DFT results

InC4O2F2 [P-1] / HSE06 hybrid DFT / calculated band gap: 2.09 eV